{"formula": "wurtzite GaN", "case": "V_Ga–Fe_Ga center, charge -3, spin 5/2, about C1 symmetry, nucleus: Ga with 4 N at 1.93 to 1.96 Å, 3.18 Å from the atom with the most spin", "xc": "r2SCAN on HSE06 geometries", "quadrupole coupling eQVzz/h of ⁶⁹Ga [MHz]": -7.73, "net spin on the atom (in its Voronoi cell) [electrons]": 0.010}